First-principles data

According to r2SCAN+rVV10//rev-vdW-DF2, the reaction Mo(C6H6)2* → Mo(cyclo[CCHCHCHCHCH])(C6H6)* + H* on Mo(110) precovered with 1.7 C6H6 per nm² (1.75 nm² cell) (remark: the same calculation in rev-vdW-DF2 missed its lab check on clean surfaces' barriers; any barrier to entering the layer is left out) has a TS energy vs. gas-phase reactant of -1.03 eV.